Computed values

crystal; symmetry; functional; L*; colour parameter a*; color parameter b*; CIELAB chroma C*
BaRh3Cu2; P6/mmm; DFT (r2SCAN); 83; 2; 6; 6
Sn2TeSe; R-3m; r²SCAN+rVV10; 87; 3; 1; 3
CoNiZn2; Cmmm; DFT (r2SCAN); 81; 0.00; 5; 5
Cr6AlGe; Pm-3; DFT (r2SCAN); 78; 1; 0.00; 1
Ta3B2P; P63/mmc; DFT (r2SCAN); 75; 0.00; 2; 2
La6TeBr8; R-3; r²SCAN+rVV10; 69; 5; 4; 7
Mg4PdAg3; P4/mmm; DFT (r2SCAN); 87; 1; -2; 3
CaAgSn3; Cm; DFT (r2SCAN); 81; 2; -4; 5
Rh5AuGa4; P4/mmm; DFT (r2SCAN); 77; -4; 2; 5
Pd4AuAl; C2/m; DFT (r2SCAN); 81; 1; 5; 5
CoRh2Ir; I-4m2; DFT (r2SCAN); 90; -1; 1; 2
BaAl; R-3m; r²SCAN+rVV10; 73; -3; 5; 5
Ta2Ru5SnB2; P4/mbm; DFT (r2SCAN); 77; 1; 0.00; 1
Sc3MgC4; Immm; DFT (r2SCAN); 71; -3; 8; 9
Y2PtAuAl4; Amm2; DFT (r2SCAN); 79; 1; 1; 1
Sc2MnZnC; P4/mmm; DFT (r2SCAN); 73; -3; 0.00; 3
Y3PdGe3; C2/m; DFT (r2SCAN); 72; -1; 0.00; 1
MgMnRu2; P4/mmm; DFT (r2SCAN); 83; -2; 2; 3
ScPt9Ga2; P4/mmm; DFT (r2SCAN); 82; -3; -4; 5
Sr5Al5Sn; P-6m2; DFT (r2SCAN); 79; 0.00; 2; 2
Zr2TiCu; P4/mmm; DFT (r2SCAN); 83; 3; 8; 9
YNi2Si2; P4/nmm; DFT (r2SCAN); 72; 6; 3; 7
Ti2CoCu; P4/mmm; DFT (r2SCAN); 73; -1; -4; 4
Sc2Ni3Si; P63/mmc; DFT (r2SCAN); 79; -2; 1; 2
MgCu2Au2; C2/m; DFT (r2SCAN); 86; 7; 16; 17
LaCu2Sn; Pmmn; DFT (r2SCAN); 75; 2; 9; 9
WRu3; I4/mmm; DFT (r2SCAN); 86; 0.00; 6; 6
Pd2Ag2Bi; C2/m; DFT (r2SCAN); 80; -1; 6; 6
Ca2Rh4Ge3Sb; P-4m2; DFT (r2SCAN); 78; 5; 8; 10
Nb2NiGe2; C2/m; DFT (r2SCAN); 77; 2; 3; 3
Sr2PtCu; P2_1/m; DFT (r2SCAN); 74; 2; 6; 7
WMnRu2; Fm-3m; DFT (r2SCAN); 83; 0.00; -3; 3